Computed values

Q: What does r2SCAN+rVV10 give for NbNi2Si2 (I4/mmm)?
A: The computed bandgap energy is 0.00 eV.

Q: What does HSE06 give for HP3-SiS<sub>2</sub> (uniaxial [110] strain of +1.5%)?
A: The computed smallest direct gap is 4.394 eV.

Task: estimate the mBEEF result for Mg<sub>3</sub>HfTi<sub>2</sub>N<sub>6</sub> (C2/m).
Answer: hole effective mass (harmonic mean over directions) 0.443 m_e

Task: estimate the B3PW91 result for Na<sub>4</sub>BaP<sub>2</sub> (R-3m).
Answer: computed smallest direct gap 1.897 eV

Task: estimate the PET-OMAD-S (machine-learned potential) result for NaLiV<sub>2</sub>S<sub>4</sub> (P-3m1).
Answer: polycrystalline shear modulus in the Voigt-Reuss-Hill approximation 53.59 GPa, Young's modulus E in the Hill approximation 132.2 GPa, elastic tensor component C<sub>11</sub> 173.5 GPa, elastic tensor component C<sub>12</sub> 55.51 GPa, elastic tensor component C<sub>13</sub> 38.35 GPa and elastic tensor component C<sub>33</sub> 140.6 GPa

Experimentally, Au0.5Pt0.5 (alloy) has a resistivity of 43.5 μΩ cm (quenched single-phase solid solution, approximate maximum near 50% Au).
Task: estimate the PBEsol result for PtAu (P-3m1).
Answer: phonon-limited in-plane resistivity ρ<sub>ab</sub> at 300 K 11.02 μΩ-cm, ρ<sub>ph</sub>(300 K) along c 12.14 μΩ-cm, e-ph coupling constant 0.422 and mean free path of electrons at 300 K 8.216 nm

Task: estimate the r²SCAN result for LiYS<sub>2</sub> (R-3m).
Answer: enthalpy of formation -2.15 eV per atom

Q: What does AM05 give for ZrNi<sub>6</sub>Si<sub>4</sub> (P-6m2)?
A: The enthalpy of formation is -0.78 eV per atom.

Task: estimate the PET-OMat-S (machine-learned potential) result for TaVAsP (Imm2).
Answer: softest optical mode frequency at q = 0 (negative if unstable) 136.7 cm^-1

Task: estimate the r²SCAN result for Pb5S2Se2Te (R3m).
Answer: cell length a 4.361 Å, cell length c 53.36 Å, mass density 7.854 g/cm3 and average nearest-neighbor distance 3.059 Å

Task: estimate the PET-OMAD-S (machine-learned potential) result for MgAg<sub>2</sub>GeS<sub>4</sub> (I-42m) (remark: without LO-TO splitting).
Answer: highest phonon wavenumber at q = 0 (without LO–TO splitting) 361 cm^-1

Task: estimate the HSE06 result for Ag<sub>3</sub>B (P6<sub>3</sub>22).
Answer: N(E) within ~0.2 eV of E<sub>F</sub> 0.124 states/eV per atom

Task: estimate the DD-r2SCANH result for Na2SrS2 (P-3m1).
Answer: computed smallest direct gap 4.976 eV

Task: estimate the MACE-MPA-0 (machine-learned potential) result for HfPS (P4/nmm).
Answer: enthalpy of formation -1.16 eV per atom

Task: estimate the PBEsol result for AgNi<sub>4</sub>Zn<sub>5</sub> (P4/mmm).
Answer: elastic tensor component C<sub>33</sub> 177.9 GPa, elastic tensor component C<sub>44</sub> 92.48 GPa, Voigt-Reuss-Hill Poisson ratio ν<sub>VRH</sub> 0.328, aggregate compressional wave velocity V<sub>P</sub> 5.081 km/s, shear sound speed (polycrystalline) 2.571 km/s and Debye temperature Θ<sub>D</sub> from the average sound velocity 372.6 K

Task: estimate the r2SCAN+SOC result for HfAuCu4 (F-43m) (at 4 GPa).
Answer: atomic volume 13.3 A^3/atom

Task: estimate the PBEsol result for TlScCdF6 (P312).
Answer: Debye temperature Θ<sub>D</sub> from the average sound velocity 188.9 K

Q: What does r²SCAN give for KSeO<sub>4</sub> (P-1)?
A: The enthalpy of formation is -1.02 eV per atom.

Q: What does PBEsol0 give for SnSi2 (I41/amd)?
A: The computed smallest direct gap is 1.196 eV.

Q: What does r²SCAN give for Ta<sub>2</sub>BP (P6<sub>3</sub>/mmc)?
A: The enthalpy of formation is -0.93 eV per atom.

Task: estimate the vdW-DF3-opt1 result for Ta<sub>10</sub>NbV (C2/m).
Answer: N(E) within ~0.4 eV of E<sub>F</sub> 1.364 states/eV per atom

Task: estimate the RS-DDH result for SrGa2S4 (I422).
Answer: computed smallest direct gap 4.511 eV

Task: estimate the PET-OMAD-S (machine-learned potential) result for AgGeSb (P213).
Answer: atomic volume 22.0 A^3/atom

Task: estimate the HSE12+SOC result for WMo3N4 (Cmm2).
Answer: N(E) within ~0.2 eV of E<sub>F</sub> 0.357 states/eV per atom